PET-OMAD-S (machine-learned potential) run on BeMgGe2P4 (No. 82) (remark: without LO-TO splitting) finished: highest zone-center phonon frequency = 539 cm⁻¹
r2SCAN+D3(BJ)-ATM run on TiZrSr2O6 (No. 12), -1.6% (001) biaxial strain finished: lowest optical phonon at the zone centre (negative if imaginary) = 77.45 cm⁻¹, mean electronic relative permittivity = 4.837, long-wavelength refractive index (mean over directions) = 2.199
HSE run on LT-PtTiGe, -0.8% (001) biaxial strain finished: calculated smallest direct gap = 2.601 eV, energy relative to the unstrained cell = 1.361 meV/atom, mean in-plane stress, positive in tension = -1.695 GPa
HSE run on LuY2La3Sb3As3 (No. 8) finished: calculated band gap = 0.00 eV
rVV10 run on YHBrI (No. 186) finished: elastic constant C13 = 9.88 GPa, elastic constant C33 = 36.51 GPa, elastic constant C44 = 7.60 GPa, Poisson's ratio (Hill average) = 0.262
r²SCAN run on BaZnBO3F (P-6), +3% biaxial strain in the (11-20) plane finished: lowest optical phonon at the zone centre (negative if imaginary) = 102.1 cm⁻¹, mean electronic relative permittivity = 2.866, long-wavelength refractive index (mean over directions) = 1.693
PBEsol+U+D3(BJ)-ATM run on Zn2BeS3 (No. 156), under an applied pressure of 1 GPa finished: static dielectric constant = 8.1
HSE run on V2W (I4/mmm), on the lattice of Ta2W finished: calculated band gap = 0.00 eV
HISS+SOC run on Mo3SnS7Te (P3m1), +1% uniaxial strain along [1-100] finished: density of states within about 0.4 eV of the Fermi level = 0.057 states/eV per atom
GGA-PBEsol run on GaCu2BTeSe3 (No. 1) finished: hole mass (harmonic mean over directions) = 0.226 m_e, shear modulus (Hill average) = 36.64 GPa, Young's modulus (Hill average) = 94.99 GPa, highest zone-centre vibration of the computed cell = 542.6 cm⁻¹, energy of mixing from Cu2GaBSe4 and Cu2GaBTe4 in the I-4 structure = 14.62 meV/atom, Poisson's ratio (Hill average) = 0.296
AM05 run on Sn2Ge3S2Te3 (No. 8) (remark: doubtful) finished: mean electron effective mass = 0.19 electron masses
DD-RSH-CAM run on trizirconium tetranitride (No. 166) finished: calculated band gap = 1.91 eV [measured: Zr3N4 (phase not stated): band gap 2.2 eV (approximate value)]
PET-OMat-S (machine-learned potential) run on YAu3B2 (P6/mmm) finished: volume = 15.6 Å³ per atom
PET-OMAD-S (machine-learned potential) run on Al2Cd3ZnSrBaSi2 (No. 1) finished: bulk modulus = 56 GPa
r²SCAN run on Mo5Nb3 (No. 229) finished: volume = 16.4 Å³ per atom
HISS run on ordered AlP0.5As0.5 (No. 156) finished: volume = 21.5 Å³ per atom